Simulation summary

ordered BiTe0.5Se2.5(010) (#63) by r2SCAN+rVV10 -> electron work function 5.5 eV
ZrNbCo4 (F-43m), (100) surface by DFT (r2SCAN) -> electron work function 4.3 eV